Calculated properties

At the DFT-r2SCAN level, TiTe₄ in P4/mcc shows an average volume per atom of 30 Å3/atom.

According to the study of doping limits (r²SCAN+rVV10, against HSE06's band edges), SrLaInS₄ in Pmc2₁ has an n-type doping limit below the conduction band minimum of 0.70 eV, a p-type Fermi-level pinning energy above the valence-band maximum of 1.27 eV and a doping limit (lesser of n-type and p-type) of 0.70 eV.